Calculated properties

bare Co(0001), surface Co atom (bonded to 9 Co, and to Cl of the adsorbate; level with the adsorbate-free surface's top heavy atom; one of 6 alike) beside reacted MoOCl4 (split into Cl2MoO (on Co) and 2 × Cl (on Co)), coverage 1.19 per nm²
functional: r²SCAN ΔSCF on r²SCAN+rVV10 geometries
remark: its lab check passed, but had no case like this; its calibration, in a metal, may not carry over; other products may be lower; about the mean of a spin-split line
Co 2p3/2 XPS peak position on a Fermi-referenced binding-energy scale calibrated with one measured line: 778.28 eV